{"formula": "gallium(II) sulfide", "sg": "P-6m2", "xc": "r²SCAN + SOC", "intrinsic a-axis conductivity normalised by the relaxation time τ at 900 K [×10¹⁸ per Ω m s]": 6.6e-05, "conductivity-to-relaxation-time ratio (undoped, c direction, 900 K) [×10¹⁸ per Ω m s]": 0.00012}
{"formula": "Sr5Si2N6", "sg": "C2/c", "case": "p-type carriers", "xc": "HSE06 + SOC", "S at carrier concentration 1e+21 cm⁻³ and T = 600 K [μV/K]": 105}
{"formula": "Ca3Si9B36C", "sg": "R3m", "case": "neutral vacancy on the Si sublattice, 3a site (0, 0, 0.71), Si-rich conditions", "xc": "DFT-r2SCAN", "remark": "ends as B on Si's site beside a vacancy of B", "defect formation energy [eV]": 3.6}
{"formula": "α-zinc diphosphide", "sg": "P4_32_12", "case": "n-type carriers", "xc": "HSE06 + SOC", "S at carrier concentration 1e+18 cm⁻³ and T = 300 K [μV/K]": -535, "S at carrier concentration 1e+19 cm⁻³ and T = 300 K [μV/K]": -337, "S at carrier concentration 1e+20 cm⁻³ and T = 300 K [μV/K]": -146, "S at carrier concentration 1e+21 cm⁻³ and T = 300 K [μV/K]": -31}
{"formula": "La2RhAuCd4", "sg": "Amm2", "xc": "DFT-r2SCAN", "principal component of the electric field gradient at the gold site [×10²¹ V/m²]": 34.3, "EFG asymmetry (Au)": 0.45, "abs(CQ) for Au [MHz]": 454, "highest-frequency Au NQR line [MHz]": 234}
{"formula": "Ag3IrF7", "sg": "Cm", "case": "193Ir Mössbauer spectrum", "xc": "DFT-r2SCAN", "Ir quadrupole splitting [mm/s]": -5.93, "principal component of the electric field gradient at the iridium site [×10²¹ V/m²]": -38.3, "EFG asymmetry (Ir)": 0.16}
{"formula": "WMoSe4", "sg": "P-3m1", "xc": "r²SCAN + SOC", "remark": "The undoped crystal's own electrons and holes change the coefficient by 10 μV/K or more up to 10¹⁸ per cm³ at 900 K, and the second set's often at heavier doping and lower temperature too. Those values hang on the gap, and on giving electrons and holes the same relaxation time. r2SCAN usually makes a gap too narrow. HSE06 gives these bands a gap of 1.31 eV", "conductivity-to-relaxation-time ratio (undoped, c direction, 600 K) [×10¹⁸ per Ω m s]": 0.00015, "conductivity-to-relaxation-time ratio (undoped, c direction, 900 K) [×10¹⁸ per Ω m s]": 0.0059}
{"formula": "RhAuZn2", "sg": "P4/mmm", "case": "Mössbauer hyperfine parameters of 197Au", "xc": "DFT-r2SCAN", "Au quadrupole splitting [mm/s]": 3.00, "principal component of the electric field gradient at the gold site [×10²¹ V/m²]": 28.2, "EFG asymmetry (Au)": 0.00}
{"formula": "Nb2Cr3Ir", "sg": "P6_3/mmc", "xc": "DFT-r2SCAN", "remark": "The state that began with all its spins parallel has lost its moments, and lies 46 meV per spin above this order in r2SCAN, which is far less than parallel spins do in the model. So its spins don't follow the model, and none of these values can be relied on", "Weiss constant θ [K]": -1020}
{"formula": "BaPtZnGe2", "sg": "I-4m2", "xc": "DFT-r2SCAN", "principal component of the electric field gradient at the platinum site [×10²¹ V/m²]": 0.97, "EFG asymmetry (Pt)": 0.00}
{"formula": "SrCa5O6", "sg": "C2/m", "case": "Ca-site Fe, Wyckoff site 4h, x = 0, y = 0.17, z = 0.5", "xc": "r²SCAN with HSE06 band edges", "classical activation energy for non-radiative capture of a hole by the defect with charge 0 [eV]": 0.64}
{"formula": "CoPd9Au2", "sg": "P4/mmm", "xc": "r²SCAN + SOC", "Co orbital magnetic moment (spin quantization axis along c) [Bohr magnetons]": 0.094, "Au orbital magnetic moment (spin quantization axis along c) [Bohr magnetons]": 0.012, "gold orbital moment m_orb for S ∥ a [Bohr magnetons]": 0.008}